{"compound": "amorphous InGaZnO₄", "system": "In atom (bonded to 6 O; 2.70 Å from the defect) at interstitial H (charge +1; as a hydroxyl; nearest metals In at 2.5 Å, In at 2.7 Å, Ga at 2.7 Å, Ga at 2.9 Å and In at 3.1 Å)", "method": "DFT (r2SCAN)", "remark": "such values missed their lab check, which had only other elements; a learned potential made the glass", "C_Q (e²qQ/h) of ¹¹⁵In [MHz]": -101, "EFG asymmetry parameter η": 0.78}
{"compound": "alpha-quartz SiO2", "space_group": "P3221", "system": "As on Si's site next to Ge on Si's site, charge 0, spin 1/2, about C1 symmetry, nucleus: As with 4 O at 1.73 to 1.86 Å, part of the defect and with the most spin", "method": "r2SCAN on HSE06 geometries", "remark": "this charge is never the stable one; the isotropic part lacks core polarization; in a test radical the isotropic part was over 25% off the all-electron value", "Fermi contact hyperfine constant of ⁷⁵As [MHz]": 3808, "axial hyperfine interaction parameter b for ⁷⁵As (where A∥ = a + 2b) [MHz]": 76.2}